We ran DFT (PBEsol) on Cd_Cu in fcc Cu (remark: this method missed its lab check) and found that its isotropic elastic dipole (positive for lattice expansion) is 8.5 eV.

We ran PBEsol + transition-state theory with r2SCAN vibrations on Ti vacancy in TiSi2 in Fddd (with a the shortest axis and c the longest) (remark: the same calculation in r2SCAN missed its lab check on diffusion in compounds) and found that its log10 of the defect diffusion coefficient along the b axis in cm²/s at 300 °C is -33.9.

We ran r2SCAN-D4/SMD//B3LYP-D4 with no outer waters and a literature proton hydration energy on the dissociation of C2H3O3⁻ into H⁺ and C2H2O3²⁻ in water (ligand, in any protonation state: glycolate) (remark: the same calculation in ωB97M-V/SMD missed its lab check; the method's mean absolute error on like measurements is 3.4 log units) and found that its pKa value at 25 °C is 27.2.

We ran r2SCAN+rVV10 on one H2 molecule in OSG (SiCOH) with one methyl group per Si atom (modeled as Si22C22O33H66) (at one cell's lowest site, centred 2.37 Å from the nearest atom of the undisturbed glass, closest contact H to H 2.50 Å, at rest) (remark: the glass is a bond-switching model) and found that its molecular Bader charge is 0.00 e, its bond length of the molecule is 0.745 Å, its maximum atomic displacement of the glass is 0.28 Å and its deformation energy of the glass is 0.01 eV.

When an O atom (neighbours Zn at 1.86 Å (which has 3 O), Ga at 1.89 Å (4 O), Zn at 1.95 Å (3 O), Zn at 2.17 Å (3 O); 2.7 Å from the defect) at an O vacancy (charge 0; the missing O was bonded to 1 Ga and 2 Zn; nearest metals Zn at 1.6 Å, Ga at 1.6 Å, Zn at 2.2 Å, Zn at 2.6 Å and Ga at 3.3 Å) in non-crystalline In–Ga–Zn oxide with [In]:[Ga]:[Zn] = 1:3:6 is calculated with HSE06 on r2SCAN geometries (remark: such values missed their lab check; a learned potential made the glass), the C_Q (e²qQ/h) of ¹⁷O is 2.80 MHz and the asymmetry parameter of the nuclear quadrupole interaction is 0.84.

We ran ωB97M-V/SMD//B3LYP-D4 on the second transition state in the aqueous cleavage of the Si-O bond of Si(OPO(OH)2)(OSiH3)2-OSiH3 (a cluster model of SiO2) by water (helped by H3PO4) (3 further explicit waters, etchant at 1 mol/L, associative path; at this point: 2 H transfers) and found that its Wiberg bond index of the Si–O bond to the leaving group is 0.69, its q_IAO(central Si) is 1.86 e and its IAO charge q(O) of the leaving atom is -1.00 e.

We ran r2SCAN meta-GGA on HfO2 with the monoclinic P21/c structure, Bi acceptors on 6.25% of the cation sublattice, O-site vacancies (1.56%) providing charge compensation (stress-free, one quasi-random Hf30Bi2O63 cell) (remark: not checked against measurements) and found that its energy relative to the polar orthorhombic Pca2_1 phase is -40.0 meV per formula unit.

We ran DFT (PBEsol) on Pca2₁ HfO2 with 12.5% Te on the cation sites (stress-free, one quasi-random Hf28Te4O64 cell) (remark: not checked against measurements) and found that its mean high-frequency relative permittivity is 5.48.

When the Cr solute–vacancy exchange jump into a neighboring Ir site of Ir in No. 225 (2.72 Å jump with fractional vector 0, 0.5, 0.5) is calculated with PBEsol + a wind-force scattering model (remark: the same calculation in r2SCAN missed its lab check; the calculated sign isn't robust; its sign is often wrong in transition metals), the electromigration wind-force coefficient K, Z*_wind × ρ, with j parallel to the jump vector (negative = force in the direction of electron flow) is 32 uOhm cm.

We ran r2SCAN meta-GGA on an O atom (bonded to 3 In and 1 Zn; 2.89 Å from the defect) at interstitial H (charge +1; as a hydroxyl; nearest metals Ga at 2.4 Å, In at 2.6 Å, Zn at 2.6 Å, Ga at 2.8 Å and In at 3.1 Å) in amorphous In-Ga-Zn oxide (In:Ga:Zn = 3:2:1) (remark: such values missed their lab check; a learned potential made the glass) and found that its C_Q (e²qQ/h) of ¹⁷O is 1.43 MHz and its asymmetry parameter of the nuclear quadrupole interaction is 0.48.

When a Zn atom (bonded to 4 O; to 5 O without the defect; 2.65 Å from the defect) at an O vacancy holding two H (charge +2; as one H on metal and a hydroxyl; the missing O was bonded to 2 In, 1 Ga and 1 Zn; nearest metals In at 1.6 Å, Ga at 2.4 Å, In at 2.5 Å, Zn at 2.8 Å and In at 3.7 Å) in non-crystalline In–Ga–Zn oxide with [In]:[Ga]:[Zn] = 4:1:1 is calculated with r2SCAN meta-GGA (remark: such values missed their lab check; a learned potential made the glass), the ⁶⁷Zn quadrupolar coupling constant C_Q is 29.3 MHz and the asymmetry parameter of the nuclear quadrupole interaction is 0.62.

We ran transition-state theory on rev-vdW-DF2//r2SCAN+rVV10 on tricarbonyl(trimethylenemethane)ruthenium adsorbed on a full inhibitor layer of butylphosphonic acid (bound by BuPO3H2 + OH* → PC4H10O3* + H2O; 0.7 per nm²) on methylated a-SiO2 slab modeling SiOCH, bearing 2.8 Si-CH3 groups and 1.4 OH groups per nm² (1.45 nm² cell, gas at 10 Pa) (remark: not checked against measurements; one patch of a glass that a learned potential made; the slab may have a lower form; with estimated vibrations) and found that its log10 of the equilibrium site occupancy (fraction of sites) by the intact molecule at 250 °C, neglecting reactions is -9.5.

We ran r2SCAN+rVV10 on WF6 on clean RuAl(110) (coverage 1.00 per nm², intact) (remark: this method missed its lab check; partly dissociated, with a bond stretched by over 18%; at best metastable, as a reacted form is lower in r2SCAN+rVV10) and found that its adsorption energy (negative if bound) is -1.91 eV.

We ran HSE06-D3(BJ)//r2SCAN+rVV10 on the reaction Cl* + PH2(tBu) → PH(tBu)* + HCl (PH2(tBu) = (tert-butyl)phosphine) on Cl-capped silicon (100)-(2×1) surface, one Cl on each atom of the dimers (1.18 nm² cell) (remark: not checked against measurements) and found that its ΔEr for forming the adsorbed products from the non-interacting reactants is 0.15 eV, its reaction energy from the separated reactants to the separated products is 0.38 eV and its desorption energy of the gaseous by-product is 0.24 eV.

When V_Al in Cu2Al3 in No. 164 (the 2d Al site) is calculated with PBEsol + dilute-defect thermodynamics (remark: not checked against measurements), the low-T effective defect formation energy, E_f^eff, for the on-stoichiometry crystal is 0.83 eV.

When the gas-phase dissociation ZrCl(OMe)3⁻ → Zr(OMe)3⁻ + Cl is calculated with ωB97M-V//ωB97X-D3(BJ) (remark: not checked against measurements; the ion is at best metastable; a dipole-bound anion wouldn't show in this basis), the reaction energy for dissociation at 0 K is 4.92 eV.

When a shorted capacitor of polar (Pca21) Hf0.5Zr0.5O2 (001) on Ti-ended TiN(111) and under W(110) (8 cation planes thick, ordered alloy, rock-salt TiN and bcc W strained to fit the film, abrupt single-domain model, polarization counted from cubic fluorite, at the bottom electrode) is calculated with r2SCAN+rVV10 (remark: this method missed its lab check; includes any change in the interface's bonding), the switching-induced shift of the electron injection barrier (P away from minus toward the electrode) is 0.64 eV, the n-type SBH difference between polarization states (away from minus toward the electrode, scaled to large film thickness) is 0.65 eV and the effective electrode screening length (λ_eff) is 0.053 Å.

When wurtzite AlN with Sc on 33.3% of the cation sites ((0001) film at +1% biaxial strain, one quasi-random Al32Sc16N48 cell) is calculated with r2SCAN+rVV10 (remark: not checked against measurements), the static dielectric constant perpendicular to c at fixed strain is 9.54 and the κ33 (static, fixed strain) is 13.83.

When gaseous n-C4H10 (name: butane) is calculated with B2GP-PLYP-D3(BJ)//ωB97X-D3(BJ) (remark: an electronic state is unsure), the vertical ionization energy is 11.39 eV.

We ran r2SCAN+rVV10 on one Ti adatom on free-standing 1L 1H-MoS2 with one substitutional Nb (Nb_Mo) (at the transition state for passing through) and found that its distance of the atom from the monolayer mid-plane is 0.51 Å, its QTAIM charge of Ti is 1.46 e, its Hirshfeld magnetic moment of Ti is 0.34 Bohr magnetons, its total magnetisation is 1 Bohr magnetons, its shortest Ti-S distance is 2.19 Å and its shortest Ti-Mo distance is 2.41 Å.

We ran r2SCAN+rVV10//rev-vdW-DF2 on CH3N(CH2)CH3/Al3Sc(111) with mixed Al/Sc termination (remark: the same calculation in rev-vdW-DF2 missed its lab check) and found that its formation energy referenced to gas-phase CH4, NH3 and H2 is 2.33 eV.

When an adlayer of Cp on Si-terminated NbSi2(10-12) (2.05 nm² cell) is calculated with RPBE//rev-vdW-DF2 (remark: not checked against measurements), the integral formation energy per adsorbate at 3.9 nm⁻², CH4(g)/H2(g) references is 7.12 eV, the integral formation energy per adsorbate at 4.4 nm⁻², CH4(g)/H2(g) references is 7.32 eV and the integral formation energy per adsorbate at 5.9 nm⁻², CH4(g)/H2(g) references is 7.92 eV.

When the dissociation of SiHOCH(CH2N(CH3)2)(CH3)* into SiOCH(CH2N(CH3)2)(CH3)* and H* on Si-terminated NiSi2(111) is calculated with rev-vdW-DF2, the length of the breaking Si-H bond in the transition state is 1.93 Å, the magnitude of the imaginary frequency at the transition state in the rigid-slab approximation is 690 cm⁻¹, the transition-state net Bader charge of the adsorbate is -0.16 e and the ΔE_ZPE‡ for the forward reaction is -0.10 eV.

We ran r2SCAN+rVV10 with HSE06 band edges on Ru on Ga's site in zinc-blende GaSb in F-43m (with the pure elements as reservoirs) (remark: an unsure finite-size correction; not checked against measurements) and found that its ΔHf (EF = E_VBM + Eg/2) is 2.05 eV and its most stable charge state with the Fermi level at midgap is 0.00 e.

When Si-C bond breaking in the Si(OH)3-CH2SiH3 model cluster for SiC or SiCO (etch species: OH⁻, solvent: water) (1 further explicit water, etchant at 1 mol/L, associative path) is calculated with PBE0-D3(BJ)/SMD//B3LYP-D4 (remark: this method missed its lab check; the change with temperature is unreliable; with so few waters the separated reactants lie too high, so the etchant seems too reactive), the per-bond log10 TST rate (rate in s⁻¹) for 1 M etchant at T = 80 °C is -0.8.

When gaseous Rh(chd)⁻ (triplet, anion of: (1,3-cyclohexadiene)rhodium) is calculated with B2GP-PLYP-D3(BJ)//ωB97X-D3(BJ) (remark: the singlet is spin-contaminated, so the true gap is probably about twice this; spin-contaminated), the singlet–triplet electronic energy gap (ES − ET) is 0.10 eV.

When a surface Al atom (bonded to 6 Ni and 2 Al, and to Cl of the adsorbate; 0.2 Å above the adsorbate-free surface's top heavy atom; one of 2 alike) beside intact adsorbed GaCl3 on bare NiAl(110) (coverage 1.08 per nm²) is calculated with r2SCAN ΔSCF on r2SCAN+rVV10 geometries (remark: its lab check passed, but had no case like this; at best metastable, as a reacted form is lower), the binding energy offset of the aluminum 2p3/2 photoemission peak from the substrate's own peak is 0.51 eV, the initial-state contribution to the Al 2p3/2 core-level shift relative to the substrate peak is 0.62 eV and the screening component of the substrate-referenced aluminum 2p3/2 binding-energy shift is -0.11 eV.

We ran r2SCAN meta-GGA on N_i diffusion in MnP-type NiSi (path: the lowest for long-range travel along one line) (remark: a rival form or path lies close; not checked against measurements) and found that its lowest principal value of the elastic dipole difference, saddle point minus orientation-averaged ground state (positive = expansive) is -7.5 eV, its intermediate principal component of the activation elastic dipole, saddle point minus orientation-averaged ground state (positive if it expands the crystal) is 1.4 eV and its largest principal value of the saddle-point elastic dipole tensor relative to the orientationally averaged ground-state dipole tensor (positive for lattice expansion) is 11.7 eV.

When a polar o-phase (Pca21) HfO2 (001) film with 6 layers of metal ions and vacuum on both sides (polar axis c, at +1.5% biaxial strain, with 1 × (OH⁻ added on the positive face and H⁺ added on the negative face) per 27 Å² cell) is calculated with LDA on r2SCAN+rVV10 geometries (remark: not checked against measurements), the surface energy σ (mean of both faces, relative to the equally strained crystal and free H2O at 0 K) is 1.34 J/m², the energy relative to the bulk monoclinic (P21/c) phase without strain and free H2O at 0 K is 468.6 meV per cation and the bulk energy change from the unstrained monoclinic (P21/c) phase to the parent crystal at the slab's strain is 92.3 meV per cation.

When the reaction Co(EtCp)2* → Co(cyclo[C(CHCH3)CHCHCHCH])(EtCp)* + H* on Co(0001) is calculated with harmonic transition-state theory on rev-vdW-DF2 (remark: this method missed its lab check on barriers), the decadic logarithm of the forward rate coefficient in s⁻¹ at 200 °C is 7.4, the decadic logarithm of the forward rate coefficient in s⁻¹ at 300 °C is 8.5, the decadic logarithm of the forward rate coefficient in s⁻¹ at 400 °C is 9.2, the base-10 logarithm of the per-site reverse rate constant in s⁻¹ at 300 °C and unit coverages is 0.7 and the log10 of the reactive sticking coefficient at 300 °C is 0.0.

We ran r2SCAN-D4/SMD//B3LYP-D4 with no outer waters on the aqueous conversion of [ScF2(H2O)4]⁺ (octahedral, singlet) to [ScF2(H2O)6]⁺ (dodecahedral, singlet) (balanced by liquid water) (remark: not checked against measurements) and found that its ΔG° at 25 °C is 26.6 kJ/mol.

When initially bare Si0.5Ge0.5(100), with buckled dimers (p(2×2)), after adsorbing 3.3 HCl per nm² (1.23 nm² cell) is calculated with HSE06//r2SCAN+rVV10 (remark: one random arrangement of the alloy; r2SCAN+rVV10 missed its lab check on level shifts), the HOMO level of the slab's upper half relative to vacuum is -5.93 eV and the LUMO level of the upper half of the slab relative to vacuum is -4.15 eV.